DFT results

With derived from the RPA on formation and cohesion (on r²SCAN's orbitals), we obtain for orthorhombic lanthanum dititanate [Cmc2₁, No. 36] a ΔEf per O atom (RPA) of -5.55 eV.

Calculations on the (107) face of Mn₂Ir₂Al [I4/mmm, No. 139] with r2SCAN yield an E_vac − EF of 4.37 eV.

With r2SCAN, we obtain for CaPd₅C₃ [P2₁/c, No. 14] (remark: the magnetic order is undecided) a net spin moment of 0.08 μB/atom.

Calculations on Ni₃AgAs₃ [R3̄m, No. 166] with r²SCAN+rVV10 yield a net spin moment of 0.00 μB/atom.

With r2SCAN, we obtain for Mg₄TaN₄ [C2/m, No. 12] a mean atomic volume of 11.9 Å³ per atom.

Calculations on Sr₃BiMnFeSb₂O₁₂ [Cc, No. 9] with r2SCAN yield a highest magnetic moment on any atom of 3.94 μB, a saturation magnetisation μ_0M_s of 0.00 T and a lowest energy among non-FM spin configurations, referenced to FM of -166 meV per magnetic atom.

Calculations on the (101̄2) face of hexagonal Laves phase HfFe₂ with r2SCAN yield a surface formation energy of 2.70 J m-2.

Calculations on Rb2CuVO4 [P21/m] with PET-MAD, harmonic, on a structure that the potential relaxed and DFT didn't yield a lowest Γ-point optical phonon frequency from a machine-learned potential (negative if imaginary) of 47 cm^-1, a highest Γ-point phonon frequency without LO-TO splitting (machine-learning potential) of 885 cm^-1, a lowest vibrational wavenumber among modes that double the unit cell (machine-learned force field, negative when imaginary) of 25 cm^-1, a largest imaginary phonon frequency from a machine-learning potential (given as negative, 0 if none) of 0 cm^-1, a maximum phonon frequency (machine-learning potential) of 922 cm^-1 and an average phonon frequency from a machine-learning interatomic potential of 296 cm^-1.